[r²SCAN] Cs2NaPbF6 [Fm-3m, No. 225]: net moment = 0.00 μB per atom
[r²SCAN] Ni3Cu [Pm-3m, No. 221]: elastic constant (C11) = 271 GPa, elastic constant (C12) = 174 GPa, elastic constant (C44) = 131 GPa
[r²SCAN] Mo6Fe3PtN2 [P21, No. 4]: plasma frequency = 1.38 eV, rms Fermi velocity = 1.36 ×10⁵ m/s, resistivity times mean free path = 39.9 ×10⁻¹⁶ Ω m², lowest plasma frequency = 1.32 eV, highest plasma frequency = 1.44 eV, resistivity times mean free path along best axis = 37.0 ×10⁻¹⁶ Ω m²
[r²SCAN] RbH3As4O12 [P1, No. 1]: energy above hull = 0.0 meV/atom, cohesive energy = 3.99 eV/atom, density = 3.81 g/cm³